DFT results

When Ga3PAs2 in P3m1 (P3m1 order with 17% unlike pairs) is calculated with GFN1-xTB (tight binding), the V/N is 23.5 Å3/atom.